Calculated properties

gallium nitride [#186], wurtzite structure, in compression along [10-10], other stresses relaxed / r2SCAN meta-GGA / Ga-N bond length (most elongated or least shortened bond) under a compressive strain of 10%: 1.935 Å / Ga-N bond length (most elongated or least shortened bond) under a compressive strain of 12%: 1.936 Å / Ga-N bond length (most elongated or least shortened bond) under a compressive strain of 14%: 1.940 Å / Ga-N bond length (most elongated or least shortened bond) under a compressive strain of 16%: 1.945 Å / Ga-N bond length (most elongated or least shortened bond) under a compressive strain of 17%: 1.949 Å